* BiAuH₄ (Cmmm, orthorhombic): PBE+D3(BJ) formation energy from the elements 0.45 eV atom⁻¹